First-principles data

PBEsol predicts that Bi substituting for Sn in Gd2Au2Sn (P4/mbm) (1 in 6) has a lattice parameter a of 7.891 Å, a c-axis length of 3.766 Å, a mean dopant-site bond length (CN = 14) of 3.468 Å and a relative variation of the volume per atom of 0.696 %. r2SCAN gives CuIrSrZn (R3m) a lattice parameter a of 4.321 Å, a c-axis length of 15.75 Å, a density of 7.995 g/cm^3, a nearest-neighbor distance averaged over all atoms of 2.608 Å and a shortest interatomic contact of 2.502 Å. r2SCAN+D3(BJ) predicts that S(Br) in Br₂I₂Nb (Immm) (1 out of 12) has a lattice parameter a of 7.687 Å, a b of 8.573 Å, a c-axis length of 9.938 Å, an average distance from the dopant site to its nearest neighbor of 2.159 Å and a relative variation of the volume per atom of -0.344 %. r2SCAN predicts that Pd₄Sb₂Y (P4₂/mnm) has a lattice parameter a of 7.881 Å and a c-axis length of 4.326 Å. r2SCAN gives Cd substituting for In in SrScPt2In (I-4m2) (1 in 5) a lattice parameter a of 4.352 Å, a c-axis length of 12.06 Å, a mean dopant-site bond length (CN = 8) of 2.926 Å and a relative variation of the volume per atom of -0.151 %. PBEsol predicts that Al(Ni) (next to 4 Ir and 8 Ni) in IrNi₂Rh (P4mm) (1 out of 16) has a lattice parameter a of 2.656 Å, a c-axis length of 6.939 Å, a mean dopant-site bond length (CN = 12) of 2.573 Å and a relative variation of the volume per atom of 0.611 %. r2SCAN gives C(N) (site 6 of 8) in AlB₅Ga₂N₈ (R3m) (12.5% C-doped) a lattice parameter a of 2.780 Å, a c-axis length of 56.09 Å, an average distance from the dopant site to its nearest neighbor of 1.583 Å and a relative variation of the volume per atom of 0.590 %. r2SCAN predicts that BNi₂Sc (P3₂12) has a lattice parameter a of 4.848 Å and a c-axis length of 7.096 Å. HSE06 gives GeLiPdSc (F-43m) a lattice parameter a of 6.255 Å. HSE06 gives Se substituting for N (site 3 of 3) in Y2C3N6 (C2/m) (1 in 18) a lattice parameter a of 14.34 Å, a b of 3.954 Å, a c-axis length of 5.246 Å, an average distance from the dopant site to its nearest neighbor of 1.801 Å and a relative variation of the volume per atom of 5.295 %. r2SCAN gives O₉PbTi₈ (R3m) (short dopant–dopant distance) a lattice parameter a of 8.910 Å, a c-axis length of 17.09 Å and a shortest Pb···Pb pair distance d_min of 3.073 Å. r2SCAN gives Zn(Ag) in AgAu₃Cs₄ (Pmm2) (1 out of 4) a lattice parameter a of 4.998 Å, a b of 5.141 Å, a c-axis length of 12.80 Å, a mean dopant-site bond length (CN = 2) of 2.572 Å and a relative variation of the volume per atom of 0.233 %.